First-principles data

| formula | symmetry | case | functional | result | experimental value |
|---|---|---|---|---|---|
| B-tantalum pentoxide | - | - | HLE17 | computed largest gap near E$_F$ 3.223 eV; computed energy gap between occupied and unoccupied states 3.223 eV | Ta2O5 (phase not stated): band gap 4.2 eV (300 K) |
| TaN | P-62m | Ag substituting for Ta (3-fold site), 1 in 18 | PET-OMAD-S (machine-learned potential) | substitution energy E$_{sub}$ 4.1 eV | - |
| Al$_5$GaP$_5$As | No. 1 | - | hybrid DFT (HSE06) | compression modulus 88 GPa | - |
| Zr$_2$Pt$_2$GaBi | No. 122 | - | DFT-PBEsol | average electron effective mass 0.82 m₀ | - |
| ZnCN2 | I-42d | (110) surface, 15.5 Å film | r²SCAN+D3(BJ) | ionisation energy 6.3 eV | - |
| La8P3NTe4 | R-3m | neutral La vacancy (next to 3 P and 3 Te), 32-atom cell | DFT-PBEsol | D(E) averaged from about 0.4 eV below to about 0.4 eV above E$_F$ 0.350 states/eV per atom | - |
| CrAsTe (100) surface | No. 29 | slab thickness = 12.6 Å | DFT (LDA) | ionisation energy 5.0 eV | - |
| Rb$_2$PoCl$_6$ (101) surface | No. 87 | slab thickness = 11.9 Å | hybrid DFT (HSE06) | average distance from each atom to its closest neighbor 2.773 Å; film thickness measured between the outermost atomic centers 9.060 Å; closest atom–atom distance 2.580 Å | - |
| InSb$_2$Te$_4$ | - | neutral Vac$_{\mathrm{In}}$ in a sheet, calculated in a cell of 28 atoms | hybrid DFT (HSE06) | D(E) averaged from about 0.4 eV below to about 0.4 eV above E$_F$ 0.234 states/eV per atom | - |
| rocksalt gallium phosphide (001) surface | - | slab thickness = 5.1 Å | DFT (r2SCAN) | computed band gap E$_g$ 0.0 eV | bulk GaP (phase not stated): band gap 2.2 eV (probably indirect, optical absorption) |
| zircon gadolinium vanadate | - | Zr$_{\mathrm{V}}$, x_Zr = 25% | hybrid DFT (HSE06) | computed largest gap near E$_F$ 4.148 eV; computed energy gap between occupied and unoccupied states 0.000 eV; total spin magnetic moment of the cell 27 μB; maximum spin magnetic moment on a single atom 6.851 μB | - |
| Pt$_5$Cu$_4$ | No. 1 | neutral Vac$_{\mathrm{Pt}}$ (site 2 of 5), in the platinum-rich limit, using a cell of 36 atoms | DFT (r2SCAN) | E$_f$ 1.3 eV | - |